Calculated properties

## FeNi3 (P63/mmc), (10-11) surface, ending in FeNi over 2 Ni
r2SCAN results
outer atoms move out from slab middle (Fe): -0.14 Å
outer atoms move out from slab middle (Ni): -0.16 Å